| Formula | System | Method | Remark | Result |
|---|---|---|---|---|
| m-hafnium(IV) oxide | nitrogen-strontium pair (NO–SrHf), charge -1, on the O site with 3 Hf at 2.04 to 2.14 Å, atom: Sr with 6 O at 2.27 to 2.64 Å and 1 N at 2.68 Å, part of the defect | PBEsol ΔSCF on r2SCAN geometries | such values missed their lab check, which had only other elements | Sr 3d binding energy minus that of strontium substituting for hafnium in charge state -2 1.25 eV |
| a-Ga2O3 | O vacancy holding one H (charge 0; with one electron trapped on metals) | LAK on r2SCAN geometries | not checked against measurements; a learned potential made the glass; such forms are almost never the stable ones; some sites may ionize in a larger cell | σ of the entire EPR pattern (In, Ga and H hfs), avg. of 33 sites 125.4 mT; narrowest overall EPR linewidth (standard deviation) from In, Ga and H hyperfine interactions across 33 sites 40.8 mT; square root of the second central moment of the full In, Ga and H EPR hyperfine pattern, maximum over 33 sites 207.8 mT; site-to-site variability (1σ) of the overall EPR envelope width, taken as a standard deviation, from In, Ga and H hyperfine structure (33 sites) 45.8 mT |